With r2SCAN, we obtain for In-site-doped InP (F-43m) with 3.1×10²⁰ Si atoms per cm³ (1.56% of that sublattice) (neutral dopants in a periodic supercell, lattice constants fixed at the undoped r2SCAN+rVV10 values, without SOC) (remark: not checked against measurements; the Fermi level is uncertain; the sampled k-points may miss some valleys) a Fermi level above the conduction band edge of 0.849 eV.
Calculations on GaN (space group P63mc) doped with 2.7×10²¹ cm⁻³ Sn (6.25% of the Ga sublattice) (periodic charge-neutral doping, pristine r2SCAN lattice constants, SOC not included) with r2SCAN (remark: not checked against measurements) yield a Fermi level above the conduction band edge (undoped host with as many electrons in jellium) of 1.897 eV.
Calculations on R3m InGaZnO4 with 25% of the Ga atoms replaced by Zr (3.1×10²¹ cm⁻³) (crystal with separate Ga and Zn layers, neutral dopants in a periodic supercell, undoped r2SCAN lattice parameters, without SOC) with r2SCAN (remark: not checked against measurements) yield a Fermi level above the conduction band edge (undoped host with as many electrons in jellium) of 1.997 eV.
With HSE06 on r²SCAN geometries, we obtain for P-doped 3C-SiC (F-43m) with 3.12% of the C sites substituted (1.5×10²¹ cm⁻³) (periodic charge-neutral doping, pristine r2SCAN lattice constants, SOC not included) (remark: not checked against measurements) a Fermi level above the conduction band edge (undoped host with as many electrons in jellium) of 0.668 eV.